DFT results

Q: What does HSEsol give for a (010) slab of dibarium silicide (Pnma, orthorhombic) (slab thickness = 13.2 Å)?
A: The ionization potential is 2.35 eV.

Task: estimate the PBEsol result for Mg3V2O8 (Cmce).
Answer: formation energy -2.65 eV per atom

Q: What does LDA (VWN) give for matlockite-type BaFI (P4/nmm, tetragonal)?
A: The calculated smallest direct gap is 3.702 eV.

Task: estimate the SevenNet-l3i5 (machine-learned potential) result for a neutral Zn vacancy in Mg2HgZnTe4 (P3m1, trigonal) (relative to the pure elements, supercell of 32 atoms).
Answer: formation energy 1.47 eV

Q: What does HSE06 give for a (100) slab of Pt5Al (C2/m, monoclinic) (slab thickness = 5.7 Å)?
A: The calculated band gap is 0.00 eV.

Task: estimate the PBEsol result for a (11-20) slab of LaAu2ZnGa2 (P-3m1, trigonal) (slab thickness = 8.8 Å).
Answer: surface energy 1.08 J/m²

Q: What does HSE12s give for a (110) slab of W5Mo3 (P4/mmm, tetragonal) (slab thickness = 6.7 Å)?
A: The calculated band gap is 0.00 eV.

Task: estimate the PBEsol result for S substituting for P in BaAs2P (C2/m, monoclinic) (1-in-8 replacement).
Answer: substitution energy 0.60 eV

Task: estimate the r2SCAN+SOC result for Ti2Ga5 (P4/mbm, tetragonal) (remark: doubtful: it includes the strain energy of another functional's geometry).
Answer: formation energy -0.42 eV per atom

Q: What does EV93 give for HfV2O6 (C2/m, monoclinic)?
A: The largest spin moment on one atom is 1.003 μB.

Task: estimate the PBEsol result for Sr2Ca2FePtO8 (Amm2, orthorhombic) (remark: doubtful: the cell and its end members may not have kept one structure).
Answer: energy of mixing from Sr4FePtO8 and Ca4FePtO8 in the Cmmm structure 9.571 meV/atom

Q: What does PBEsol give for Cu4In4Te3SeS4 (P1, triclinic)?
A: The mean distance from Te to its 4 nearest neighbours is 2.679 Å.

Task: estimate the rMS-RPBEl result for a neutral Zr vacancy (13-fold site) in Zr6AuSn2 (P31m, trigonal) (27 atoms/cell).
Answer: density of states within about 0.4 eV of the Fermi level 1.065 states/eV per atom

Task: estimate the rVV10 result for PtSe2Br2 (C2/m, monoclinic).
Answer: formation energy -0.46 eV per atom

Task: estimate the r²SCAN result for a (110) slab of TiW3 (Fm-3m, cubic) (slab thickness = 6.7 Å).
Answer: density of states within about 0.2 eV of the Fermi level 0.959 states/eV per atom

Q: What does r2SCAN+rVV10 give for AgCoF4 (Cmmm, orthorhombic) (remark: not the ground state; doubtful)?
A: The mean electron effective mass is 3.29 electron masses.